* orthorhombic YVO3(121) surface: r2SCAN+rVV10 VBM depth below vacuum 4.0 eV